Computed values

r2SCAN+rVV10 run on rs-AlN with 4.17 cation% Ca and 4.17 cation% Hf, stress-free, Al44Ca2Hf2N48 SQS supercell, one configuration finished: V per cation = 17.30 Å^3
RPBE run on HfO2 (P21/c), baddeleyite structure, axes a < b < c, β = 100°, in biaxial tension in (010), equal strains in the plane, free along its normal (remark: not checked against measurements; in r2SCAN an instability sets in before the peak) finished: biaxial σ_ideal (true stress, first peak) = 10.3 GPa, biaxial engineering strain at peak stress = 5 %